Computed values

compound  symmetry  functional  nearest neighbours (Pt–Al) [Å]  nearest neighbours (Ba–Al) [Å]
Ba-Pt-Al compound BaPt₂Al₃  Cmcm, orthorhombic  r²SCAN  2.54  3.42